Simulation summary

[r²SCAN] diffusion of Sc along the (10-12)[1-210] symmetric tilt GB in hcp Ru (remark: this method missed its lab check): relative energy of substitutional Sc, referenced to the most stable Sc state there = 0.00 eV, ΔE(Sc_Ru–V_Ru) vs. the lowest-energy Sc configuration there = 1.17 eV